Calculated properties

Compound, Space group, System, Theory, net spin moment [Bohr magnetons per atom]
FeHCl6, C2/m, at 2 gigapascals, r²SCAN+rVV10, 0.00